KSeO4 (P-1) by GGA-PBEsol => shear modulus (Hill average) 8.67 GPa, Young's modulus (Hill average) 22.18 GPa, highest zone-centre vibration of the computed cell 924.5 cm⁻¹, Poisson's ratio (Hill average) 0.279, longitudinal speed of sound in a polycrystal 3.135 km/s, transverse speed of sound in a polycrystal 1.736 km/s